Computed values

compound  system  method  remark  result
reaction tmm* + O* → CH2C(CH)CH2* + OH* on Ru(0001)  tmm: trimethylenemethane  harmonic transition-state theory on RPBE//rev-vdW-DF2  -  log10 k<sub>fwd</sub> (s⁻¹ per site, unit coverages) at 200 °C -6.0; log10 k<sub>fwd</sub> (s⁻¹ per site, unit coverages) at 300 °C -2.6; log10 k<sub>fwd</sub> (s⁻¹ per site, unit coverages) at 400 °C -0.2; 300 °C reverse rate constant per site at unit coverages, log10(k/s⁻¹) 5.0
gas-phase dissociation SiMe3(OtBu) → SiMe3 + OtBu  -  B2GP-PLYP-D3(BJ)//ωB97X-D3(BJ)  not checked against measurements  bond dissociation energy at 0 K 5.08 eV
NbCl<sub>5</sub> + HCOOH → Nb(HCOO)Cl<sub>4</sub> + HCl (gas-phase protonolysis)  -  ωB97X-D3(BJ)  -  r(Nb–Cl) of the reacting bond in the first reactant 2.30 Å; Mayer bond order of the reacting Nb-Cl bond in the first reactant 1.13; Nb Hirshfeld charge (first reactant) 0.74 e; H–O interatomic distance for the bond undergoing reaction in the second reactant 0.97 Å; Mayer bond order (MBO) of the reactive H–O bond in the second reactant 0.95
substitutional Mo on the W site in freestanding 2H-WS<sub>2</sub> monolayer  -  rev-vdW-DF2  a lower bound, as the guest's own compounds aren't counted; not checked against measurements  formation energy at q = 0 under tungsten-rich conditions with body-centered cubic molybdenum as the Mo source -0.21 eV; formation energy at q = 0 under sulfur-rich conditions with body-centered cubic molybdenum as the Mo source -2.70 eV
Rh deposition on the Rh(111) substrate by thermal ALD with Rh(acetylacetonate)(CO)<sub>2</sub>, O<sub>2</sub> and NH<sub>3</sub> dosed in that order  doses: 10 Pa for 2 s then 100 Pa for 10 s then 100 Pa for 10 s, with 5 s purges, acac: acetylacetonate  a mean-field microkinetic model on r²SCAN+rVV10//rev-vdW-DF2 (worse than guessing on published processes)  this model missed its lab check; depends on steps whose barriers are unknown; the model has no sink for the precursor's carbon, so any that stays limits growth; the slab's lower magnetic state isn't used; unlimited, CVD-like growth from an endless supply of gas, with solid C favoured  net Rh gain per ALD cycle at a substrate temperature of 400 °C 20 atoms/nm²
BPSG with an atomic ratio B:P:Si = 3:2:14 (modeled as Si<sub>28</sub>B<sub>6</sub>P<sub>4</sub>O<sub>75</sub>)  reaction Si-O + H2O → Si-OH + H-O of one molecule with one Si-O bond, for a single site chosen for its low-energy transition state, bond length 1.66 Å, the Si under attack bound to 4 O and the departing O to 1 P and 1 Si at 123° to that bond  PBE0-D3(BJ) on r²SCAN+rVV10 geometries  the same calculation in r2SCAN+rVV10 missed its lab check on reaction energies; the glass is a bond-switching model; other bonds change too; the molecule splits at another bond first  reaction energy relative to the gas-phase molecule and the pristine glass (negative = exothermic) -0.33 eV
HF on the bare p(2×2)-reconstructed Si(100) surface with buckled dimers  coverage 0.85 per nm², reacted: split into F (on Si) and H (on Si), 1 F-H bond opened  RPBE-D3//r²SCAN+rVV10  the same calculation in r2SCAN+rVV10 missed its lab check; other products may be lower  reactive adsorption energy from the gas (negative if exothermic) -2.59 eV
breakup of surface-bound SiH<sub>2</sub>N(CH<sub>3</sub>)<sub>2</sub> into an adsorbed SiHN(CH<sub>3</sub>)<sub>2</sub> fragment and one hydrogen adatom on the scandium/silicon-terminated (010) face of ScSi (c the shortest axis, b the longest)  -  harmonic transition-state theory on r²SCAN+rVV10//rev-vdW-DF2  the same calculation in rev-vdW-DF2 missed its lab check on barriers; the program warned about an electronic state  log10 of the forward rate constant in s⁻¹ at 200 °C 9.9; log10 of the forward rate constant in s⁻¹ at 300 °C 10.3; log10 of the forward rate constant in s⁻¹ at 400 °C 10.5; 300 °C reverse rate constant per site at unit coverages, log10(k/s⁻¹) 8.3